DFT results

1. In4P3Te (Pm-3m): TM E_f -0.02 eV per atom
2. YIr3B2 (P6/mmm): PET-OMat-S (machine-learned potential) E_f -0.69 eV per atom
3. Au3SF2 (Immm): vdW-DF2 E_f -0.52 eV per atom
4. Rh2CuV (Fm-3m): vdW-DF-cx (remark: doubtful: it includes the strain energy of another functional's geometry) E_f -0.28 eV per atom
5. Au2TeS (Cmc21): DFT-PBEsol E_f 0.07 eV per atom
6. InAlPSb (R3m): vdW-DF3-opt2 (remark: doubtful: it includes the strain energy of another functional's geometry) E_f -0.18 eV per atom
7. NbTi3C4 (Cmmm): SCAN+rVV10 E_f -0.97 eV per atom
8. Y6Co4NiPd (I4/mmm): DFT-HSE06 E_f -0.48 eV per atom